Formula, Symmetry, Functional, ΔH_f [eV per atom]
Rb2AgSbCl6, Fm-3m, DFT (r2SCAN), -1.46
AlInN2, Cm, PET-OMat-S (machine-learned potential), -0.69
Ag2AlGaSe4, I-4, DFT (PBEsol), -0.49
Mg3ZnGe4O12, C2, DFT (PBEsol), -2.07